DFT results

compound  case  method  remark  segregation energy from its most stable site in bulk CoSi2 (negative if bound) (mean per solute atom) [eV]
O at the asymmetric 61.9° grain boundary (1 -5 5)/(-7 -1 1) (Σ17) in fluorite CoSi2  lowest arrangement found, 3.96 solute atoms per nm²  RPBE  not checked against measurements; the solute changed the boundary's structure; a lower structure may exist  -1.68